Q: What does r2SCAN meta-GGA give for trigonal Pd9Ni6CsS2 (space group P-3, no. 147)?
A: The formation enthalpy is -0.1 eV per atom.

Task: estimate the r2SCAN meta-GGA result for tetragonal Mg3Y2Ge3O12 (space group I4_1/acd, no. 142).
Answer: formation enthalpy -2.8 eV per atom

Q: What does r2SCAN meta-GGA give for rhombohedral CdLa3LiO6 (space group R-3c, no. 167)?
A: The formation enthalpy is -3.0 eV per atom.

Q: What does r2SCAN+U give for triclinic V5CrMg24O30 (space group P-1, no. 2)?
A: The formation enthalpy is -2.8 eV per atom.